DFT results

We ran r2SCAN+rVV10 on the band of the Si-O stretch of O bonded to Hf and Si (mixed with the bend of OH bonded to Hf and Si; one mode per cell) at the reacting site after the step O-HfCl3* + Me2NNH2 → O-HfCl2(NHNMe2)* + HCl (earlier: HfCl4 binds at O-H and loses Cl as HCl) on α-cristobalite SiO2(101) with a single-silanol density of 4.9 nm⁻² (1.6 nm² cell) (remark: not checked against measurements; the product may have lower forms) and found that its infrared intensity (per cell, field normal to the surface) is 470 km/mol.